Computed values

r2SCAN on HSE06 geometries run on diamond cubic Si (Fd-3m), Cu on Si's site, charge +1, spin 1, about C3v symmetry, nucleus: Si with 4 Si at 2.35 to 2.36 Å, 3.85 Å from the atom with the most spin, mean of 6 alike (remark: the ground state is unsure) finished: Voronoi spin population of the atom = 0.034 electrons
r2SCAN on HSE06 geometries run on 4H-SiC, oxygen-phosphorus pair (O_C–P_Si), 4H polytype, charge +2, spin 1/2, on the hexagonal site of C and the quasi-cubic site of Si, about Cs symmetry, nucleus: C with 1 P at 1.78 Å and 3 Si at 1.91 to 1.93 Å, 1.78 Å from the atom with the most spin, mean of 3 alike finished: Voronoi spin population of the atom = 0.058 electrons